Cr3Si-type Mo3Sn, (1 0 0)-oriented surface; r2SCAN+rVV10; workfunction 4.3 eV
HfRh3C [Pm-3m, cubic], (1 1 1)-oriented surface; r2SCAN+rVV10; workfunction 4.8 eV
CaAcIn [P6_3/mmc, hexagonal], (11-23)-oriented surface; DFT-r2SCAN; workfunction 2.9 eV
TaV2C [P6_3/mmc, hexagonal], (10-12)-oriented surface; DFT-r2SCAN; workfunction 4.3 eV
NbIr [Pmma, orthorhombic], (0 0 1)-oriented surface; DFT-r2SCAN; workfunction 4.3 eV
MnPt [P4/mmm], (110) surface; DFT-r2SCAN; workfunction 4.5 eV
ThRu3C [Pm-3m, cubic], (1 1 0)-oriented surface; r2SCAN+rVV10; workfunction 3.9 eV
AlB2-type TaB2, (11-22)-oriented surface; DFT-r2SCAN; workfunction 4.3 eV [experiment: TaB2 (P6/mmm): work function = 4.09 eV (298 K)]